Within r2SCAN, CaMg3Ni2 (P6/mmm) is found to have an absorption cross section per unit volume of a small sphere in water from 400 to 700 nm of 19 μm²/μm³ and an absorption cross section per unit volume of a small sphere in water from 700 to 1350 nm of 6.0 μm²/μm³.

La2Co (C2/m) was studied in r²SCAN+rVV10, where its absorption cross section per unit volume of a small sphere in water from 400 to 700 nm equals 13 μm²/μm³ and its absorption cross section per unit volume of a small sphere in water from 700 to 1350 nm equals 4.4 μm²/μm³.

Within r2SCAN, YRhPd$_2$Ga$_4$ (R$\bar{3}$m) is found to have an absorption cross section per unit volume of a small sphere in water from 400 to 700 nm of 20 μm²/μm³ and an absorption cross section per unit volume of a small sphere in water from 700 to 1350 nm of 6.5 μm²/μm³.

CaIrZn$_4$ (Pmma) was studied in r2SCAN, where its absorption cross section per unit volume of a small sphere in water from 400 to 700 nm equals 24 μm²/μm³ and its absorption cross section per unit volume of a small sphere in water from 700 to 1350 nm equals 4.5 μm²/μm³.

Within r2SCAN, La$_2$Au$_3$Al (Fmmm) is found to have an absorption cross section per unit volume of a small sphere in water from 400 to 700 nm of 31 μm²/μm³ and an absorption cross section per unit volume of a small sphere in water from 700 to 1350 nm of 5.2 μm²/μm³.

Within r2SCAN, Ti$_3$GaO (Cmcm) is found to have an absorption cross section per unit volume of a small sphere in water from 400 to 700 nm of 15 μm²/μm³ and an absorption cross section per unit volume of a small sphere in water from 700 to 1350 nm of 5.7 μm²/μm³.

TiVMnFe (P4mm) was studied in r2SCAN, where its absorption cross section per unit volume of a small sphere in water from 400 to 700 nm equals 12 μm²/μm³ and its absorption cross section per unit volume of a small sphere in water from 700 to 1350 nm equals 5.6 μm²/μm³.

Ca$_5$Pt$_2$Sb (I4/mcm) was studied in r2SCAN, where its absorption cross section per unit volume of a small sphere in water from 400 to 700 nm equals 19 μm²/μm³ and its absorption cross section per unit volume of a small sphere in water from 700 to 1350 nm equals 12 μm²/μm³.

ScRhIrZn (Pmmm) was studied in r2SCAN, where its absorption cross section per unit volume of a small sphere in water from 400 to 700 nm equals 14 μm²/μm³ and its absorption cross section per unit volume of a small sphere in water from 700 to 1350 nm equals 7.2 μm²/μm³.

Nb$_3$Ir$_2$In$_3$ (P$\bar{6}$2m) was studied in r2SCAN, where its absorption cross section per unit volume of a small sphere in water from 400 to 700 nm equals 12 μm²/μm³ and its absorption cross section per unit volume of a small sphere in water from 700 to 1350 nm equals 3.7 μm²/μm³.

Within r2SCAN, HfIrAl (Cmcm) is found to have an absorption cross section per unit volume of a small sphere in water from 400 to 700 nm of 15 μm²/μm³ and an absorption cross section per unit volume of a small sphere in water from 700 to 1350 nm of 7.4 μm²/μm³.

Within r2SCAN, ScMn$_2$B$_4$ (Immm) is found to have an absorption cross section per unit volume of a small sphere in water from 400 to 700 nm of 14 μm²/μm³ and an absorption cross section per unit volume of a small sphere in water from 700 to 1350 nm of 4.7 μm²/μm³.